amorphous indium zinc oxide with an atomic In:Zn ratio of 1:2, Zn atom (neighbours O at 1.95, 1.96 and 1.98 Å; nearest metal Zn at 2.64 Å; 2.03 Å from the defect) at an O vacancy holding one H (charge 0; as H on metal; the missing O was bonded to 1 In and 3 Zn; nearest metals Zn at 2.0 Å, Zn at 2.3 Å, Zn at 2.3 Å, In at 2.4 Å and Zn at 2.7 Å) / HSE06 on r2SCAN geometries (remark: not checked against measurements; a learned potential made the glass; it may ionize in a larger cell; the isotropic part lacks core polarization; this form is never the stable one in HSE06) / isotropic value of the ⁶⁷Zn hyperfine A tensor 232 MHz / smallest-magnitude ⁶⁷Zn A-tensor principal component 220 MHz / principal value of A(⁶⁷Zn) with the second-largest magnitude 224 MHz / largest-magnitude principal value of the ⁶⁷Zn hyperfine tensor 253 MHz
amorphous indium zinc oxide with an atomic In:Zn ratio of 5:1, Zn atom (neighbours O at 1.93, 1.98, 1.98 and 2.11 Å; nearest metal Zn at 3.15 Å; 4.17 Å from the defect) at interstitial H (charge 0; as H on metal; nearest metals Zn at 1.8 Å, In at 2.2 Å, In at 2.8 Å, In at 3.0 Å and Zn at 3.1 Å) / HSE06 on r2SCAN geometries (remark: a learned potential made the glass; the structure isn't a minimum in HSE06; the isotropic part lacks core polarization; this form is never the stable one in HSE06) / isotropic value of the ⁶⁷Zn hyperfine A tensor -11.5 MHz / smallest-magnitude ⁶⁷Zn A-tensor principal component -5.6 MHz / principal value of A(⁶⁷Zn) with the second-largest magnitude -14.1 MHz / largest-magnitude principal value of the ⁶⁷Zn hyperfine tensor -14.7 MHz
amorphous In-Ga-Zn oxide (In:Ga:Zn = 1:1:4), Zn atom (neighbours O at 1.90, 1.94 and 1.99 Å; H at 1.75 Å; nearest metal Zn at 2.83 Å; 1.75 Å from the defect) at an O vacancy holding one H (charge 0; as H on metal; the missing O was bonded to 1 In and 2 Zn; nearest metals Zn at 1.8 Å, Zn at 1.9 Å, In at 2.5 Å, Zn at 2.8 Å and In at 3.0 Å) / r2SCAN (remark: not checked against measurements; a learned potential made the glass; the isotropic part lacks core polarization; this form is never the stable one in HSE06) / isotropic value of the ⁶⁷Zn hyperfine A tensor 10.0 MHz / smallest-magnitude ⁶⁷Zn A-tensor principal component 7.8 MHz / principal value of A(⁶⁷Zn) with the second-largest magnitude 9.6 MHz / largest-magnitude principal value of the ⁶⁷Zn hyperfine tensor 12.6 MHz
amorphous gallium zinc oxide with an atomic Ga:Zn ratio of 2:1, Zn atom (neighbours O at 1.89, 2.00, 2.00 and 2.11 Å; nearest metal Ga at 3.11 Å; 5.13 Å from the defect) at an O vacancy holding one H (charge 0; as H on metal; the missing O was bonded to 3 Ga; nearest metals Ga at 2.2 Å, Ga at 2.3 Å, Ga at 2.4 Å, Ga at 2.7 Å and Zn at 3.0 Å) / r2SCAN (remark: not checked against measurements; a learned potential made the glass; the isotropic part lacks core polarization; this form is never the stable one in HSE06) / isotropic value of the ⁶⁷Zn hyperfine A tensor 18.4 MHz / smallest-magnitude ⁶⁷Zn A-tensor principal component 18.0 MHz / principal value of A(⁶⁷Zn) with the second-largest magnitude 18.4 MHz / largest-magnitude principal value of the ⁶⁷Zn hyperfine tensor 18.9 MHz